Computed values

Crystal & Case & Method & Remark & σ_peak (O K-edge absorption, 1st of 2 peaks) [Mb] & O K-edge XANES peak height (absolute cross section, 2nd of 2 peaks) [Mb] \\
\hline
InGaZnO₄ in the amorphous phase & O atom (neighbours In at 2.07 Å (which has 5 O), In at 2.14 Å (6 O), In at 2.17 Å (6 O)), quenched, defect-free, sample ID 8, 1 eV broadening applied, energy calibrant: measured ZnO peak & r2SCAN with a full core hole & not checked against measurements; a learned potential made the glass & 1.04 & 0.80 \\